With r2SCAN, we obtain for Ti5Sn2C3 (R-3m) an imaginary part of the dielectric constant due to interband transitions at 3 eV of 14 and an imaginary part of the dielectric constant due to interband transitions at 5 eV of 10.